Computed values

When the etch step (*O)2SiF2 + HF(g) + HF(g) → (*O)SiF3 + *OH + HF(g) (HF breaking the Si-O back bond, with a second HF as the proton's relay) on a-SiO2 with 4.1 OH/nm² (starting geometry around one Si atom: Si-F bonds of 1.58 and 1.58 Å, Si-O bonds of 1.59 and 1.61 Å, in a cell of 1.45 nm²) is calculated with ωB97M-V//r²SCAN+rVV10 (remark: not checked against measurements; a better way to the gas may need less; one patch of a glass that a learned potential made; one site of one small amorphous model; the reference surface relaxed to a lower form; the surface is metastable, as it has a lower form), the energy to desorb the gaseous product is 0.66 eV.